First-principles data

DFT (r2SCAN) run on YIr on Ge(111) finished: interface energy = -0.14 J/m²
DFT (r2SCAN) run on VRh3 on top of Ge (100) finished: interface energy = 0.08 J/m²
DFT (r2SCAN) run on Ta3B4 on InAlAs2(110) finished: interface energy = 2.07 J/m²
DFT (r2SCAN) run on Hf5Si3 on top of Si (100), with Be segregated at the interface finished: interface energy = 0.90 J/m²
DFT (r2SCAN) run on Hf2Ga3 on AlN(0001) finished: interface energy = 2.09 J/m²
DFT (r2SCAN) run on V on top of CdS (0001) finished: interface energy = -0.54 J/m²
DFT (r2SCAN) run on ScPd on top of ZnO (10-10) finished: interface energy = -2.89 J/m²
DFT (r2SCAN) run on Hf2Cu on top of CdS (0001) finished: interface energy = -0.78 J/m²
DFT (r2SCAN) run on BeCu on top of α-Ga2O3 (0001) finished: interface energy = -2.99 J/m²
DFT (r2SCAN) run on Mg on top of Si (100) finished: interface energy = 0.76 J/m²
DFT (r2SCAN) run on VB2 on top of β-Ga2O3 (010) finished: interface energy = 2.25 J/m²
DFT (r2SCAN) run on Nb on top of α-Ga2O3 (0001) finished: interface energy = -0.88 J/m²
DFT (r2SCAN) run on TiSi on top of β-Ga2O3 (001) finished: interface energy = -3.13 J/m²
DFT (r2SCAN) run on CoSn2 on top of N-terminated diamond (111) finished: interface energy = 3.49 J/m²
DFT (r2SCAN) run on Ti5Si3 on Ga2AsP(001) finished: interface energy = 0.37 J/m²
DFT (r2SCAN) run on MoAl5 on top of ZnTe (110) finished: interface energy = 1.17 J/m²
DFT (r2SCAN) run on TaSn2 on top of Si (110) finished: interface energy = 0.95 J/m²
DFT (r2SCAN) run on Bi on top of Si (111) finished: interface energy = 0.48 J/m²
DFT (r2SCAN) run on Ag on Ga2AsSb(001) finished: interface energy = 0.64 J/m²
DFT (r2SCAN) run on K on AlGaAs2(110) finished: interface energy = -0.06 J/m²
DFT (r2SCAN) run on ZrSi on top of Si (110), with Hf segregated at the interface finished: interface energy = 0.81 J/m²
DFT (r2SCAN) run on Zr5Ge3 on top of AlGaN2 (000-1) finished: interface energy = 1.38 J/m²
DFT (r2SCAN) run on Lu5Si3 on top of Si (100), with Mo segregated at the interface finished: interface energy = 0.78 J/m²
DFT (r2SCAN) run on HfNi2Ga on top of CdTe (001) finished: interface energy = 0.73 J/m²
DFT (r2SCAN) run on HfPd3 on top of Si (100) finished: interface energy = 0.72 J/m²
DFT (r2SCAN) run on NbSi2 on top of β-Ga2O3 (001) finished: interface energy = 1.39 J/m²
DFT (r2SCAN) run on NiGa on top of BeTe (001) finished: interface energy = 0.92 J/m²
DFT (r2SCAN) run on Y3Si5 on GaSb(110) finished: interface energy = -0.13 J/m²
DFT (r2SCAN) run on ZrAl3 on CdSe(000-1) finished: interface energy = 0.41 J/m²
DFT (r2SCAN) run on ZrSi on top of Si (100), with As segregated at the interface finished: interface energy = 1.48 J/m²
DFT (r2SCAN) run on ScZn on top of 4H-SiC (000-1) finished: interface energy = 1.58 J/m²
DFT (r2SCAN) run on HfRu on top of Si (111) finished: interface energy = 0.88 J/m²